Crystal; System; Theory; Remark; Result
CoSi2(111) (bare, Si-Co-Si termination); "surface Si atom (bonded to 3 Co and 3 Si, and to Cl of the adsorbate; level with the adsorbate-free surface's top heavy atom) beside reacted Si2Cl6 (split into Cl5Si2 (on Co) and Cl (on Co and Si)), coverage 0.91 per nm²"; r2SCAN ΔSCF on r2SCAN+rVV10 geometries; "its lab check passed, but had no case like this; other products may be lower"; "Si 2p3/2 core-level binding energy relative to E_F (calibrated against one experimental peak) 99.61 eV; XPS chemical shift of Si 2p3/2 from the substrate component 0.22 eV; Si 2p3/2 initial-state shift vs. the substrate line 0.29 eV; Si 2p3/2 XPS shift due to final-state effects, measured from the substrate's own peak -0.07 eV"
amorphous SiO2 with 4.1 Si-CH3 per nm²; "Si atom (in a molecule with no bond to the surface; bonded to 3 O and C) of intact adsorbed (3-aminopropyl)triethoxysilane, coverage 0.69 per nm²"; PBEsol ΔSCF on r2SCAN+rVV10 geometries; "its lab check passed, but had no case like this; one small patch, and a learned potential made the glass"; "Si 2p3/2 BE (vs. E_vac of the adsorbate-free surface, one-point calibration to experiment) 106.26 eV; XPS chemical shift of Si 2p3/2 from the substrate component -1.57 eV"
bare Si(100) p(2×2) surface with tilted dimers; "surface Si atom (bonded to 3 Si, and to O of the adsorbate; 0.7 Å below the adsorbate-free surface's top heavy atom) beside intact adsorbed SOCl2, coverage 0.85 per nm²"; r2SCAN ΔSCF on r2SCAN+rVV10 geometries; "its lab check passed, but had no case like this; at best metastable, as a reacted form is lower; a bond of the surface opens"; "Si 2p3/2 BE (vs. E_vac of the adsorbate-free surface, one-point calibration to experiment) 105.40 eV; XPS chemical shift of Si 2p3/2 from the substrate component 1.16 eV; Si 2p3/2 initial-state shift vs. the substrate line 1.01 eV; Si 2p3/2 XPS shift due to final-state effects, measured from the substrate's own peak 0.15 eV"
clean NiSi(010) slab (Miller indices referred to the Pnma cell with b shortest); "surface Si atom (bonded to 4 Ni and Si, and to S of the adsorbate; level with the adsorbate-free surface's top heavy atom) beside intact adsorbed SOCl2, coverage 0.89 per nm²"; PBEsol ΔSCF on r2SCAN+rVV10 geometries; "its lab check passed, but had no case like this; the thin slab distorts; the surface is metastable, as it has a lower form; at best metastable, as a reacted form is lower"; "Si 2p3/2 core-level binding energy relative to E_F (calibrated against one experimental peak) 99.81 eV; XPS chemical shift of Si 2p3/2 from the substrate component 0.05 eV"